DFT results

We ran GGA-PBEsol on Ti5Sb3 (P63/mcm) and found that its density of states within about 0.4 eV of the Fermi level is 1.008 states/eV per atom, its spin polarisation near the Fermi level is 4.78 % and its largest spin moment on one atom is 0.223 μB.
When Zn substituting for Ga in In3GaP2Sb2 (R3m) (1 in 4) is calculated with HSE06 hybrid DFT, the density of states within about 0.4 eV of the Fermi level is 0.107 states/eV per atom.
When S substituting for N in Ti3FeN (Cmcm) (1 in 6) is calculated with r2SCAN meta-GGA, the density of states within about 0.4 eV of the Fermi level is 0.624 states/eV per atom.
When a neutral Ga vacancy in TiNbGaC (P63mc) (32-atom cell) is calculated with r2SCAN meta-GGA, the density of states within about 0.4 eV of the Fermi level is 0.393 states/eV per atom.
We ran GGA-PBEsol on a neutral Mo vacancy (site 2 of 2) in MoRuRhCo (Pm) (32-atom cell) and found that its density of states within about 0.4 eV of the Fermi level is 0.979 states/eV per atom, its spin polarisation near the Fermi level is -3.65 %, its net spin moment of the cell is 2.712 μB and its largest spin moment on one atom is 0.926 μB.
When a Be dopant on a Pt site in PtTe (R-3m) (1 in 14) is calculated with optB88-vdW, the density of states within about 0.4 eV of the Fermi level is 0.471 states/eV per atom.
When a neutral Zr vacancy in ZrCoPt2 (P4/mmm) (32-atom cell) is calculated with r2SCAN meta-GGA, the density of states within about 0.4 eV of the Fermi level is 0.441 states/eV per atom, the spin polarisation near the Fermi level is -61.68 %, the net spin moment of the cell is 10.74 μB and the largest spin moment on one atom is 1.810 μB.
When Zr6RuSn2 (P-62m) is calculated with r2SCAN meta-GGA, the density of states within about 0.4 eV of the Fermi level is 0.939 states/eV per atom.
We ran HSE06 hybrid DFT on a W dopant on a Ti site in Ti2InGa (P4/mmm) (1 in 16) and found that its density of states within about 0.4 eV of the Fermi level is 0.445 states/eV per atom.
When a S dopant on a B site in YRh3B2 (P6/mmm) (1 in 12) is calculated with GGA-PBEsol, the density of states within about 0.4 eV of the Fermi level is 0.359 states/eV per atom.
When a Cl dopant on a S site in NiAs-type titanium monosulfide (1 in 18) is calculated with LAK, the density of states within about 0.4 eV of the Fermi level is 0.611 states/eV per atom.
When Sn substituting for Hf (site 1 of 2) in HfZrTiN3 (P-6m2) (1 in 8) is calculated with DFT-LDA, the density of states within about 0.4 eV of the Fermi level is 0.316 states/eV per atom.
We ran GGA-PBEsol on a neutral Sr vacancy in Sr2Pt3AgAl4 (P-4m2) (30-atom cell) and found that its density of states within about 0.4 eV of the Fermi level is 0.518 states/eV per atom.
When CrFe2AlC (P4/mmm) is calculated with r2SCAN meta-GGA, the density of states within about 0.4 eV of the Fermi level is 0.702 states/eV per atom, the spin polarisation near the Fermi level is -39.51 % and the largest spin moment on one atom is 2.033 μB.
When a Si dopant on a Ge site in BaMg2AgGe (I4mm) (1 in 5) is calculated with GGA-PBEsol, the density of states within about 0.4 eV of the Fermi level is 0.452 states/eV per atom.
We ran r²SCAN+SOC on TiTa2Si2 (P4/mbm) and found that its density of states within about 0.4 eV of the Fermi level is 0.313 states/eV per atom.
When Ga substituting for Ge in ZrCuGe (I4/mmm) (10% Ga) is calculated with HSE06 hybrid DFT, the density of states within about 0.4 eV of the Fermi level is 0.276 states/eV per atom.
When chromium monosilicide (CrSi) (P4/nmm) is calculated with GGA-PBEsol, the density of states within about 0.4 eV of the Fermi level is 0.461 states/eV per atom.
When a neutral Sc vacancy (site 1 of 3) in Sc5Sb4Bi (Immm) (30-atom cell) is calculated with GGA-PBEsol, the density of states within about 0.4 eV of the Fermi level is 0.373 states/eV per atom.
We ran r²SCAN+rVV10 on VCo3 (R-3m) and found that its density of states within about 0.4 eV of the Fermi level is 0.849 states/eV per atom.
When Ir2Ni3Cu3Al8 (P4mm) is calculated with r²SCAN+SOC, the density of states within about 0.4 eV of the Fermi level is 0.327 states/eV per atom.
When Ta substituting for Zr in ZrPt2Se6 (P-3m1) (1 in 4) is calculated with r²SCAN+D3(BJ), the density of states within about 0.4 eV of the Fermi level is 0.182 states/eV per atom.
We ran HSE06 hybrid DFT on a neutral Ir vacancy in ZrIrGa5 (P4/mmm) (28-atom cell) and found that its density of states within about 0.4 eV of the Fermi level is 0.291 states/eV per atom.
When an Ag dopant on a Ru site (site 2 of 3) in Ru5Ni3 (P-6m2) (5% Ag) is calculated with r2SCAN meta-GGA, the density of states within about 0.4 eV of the Fermi level is 1.199 states/eV per atom.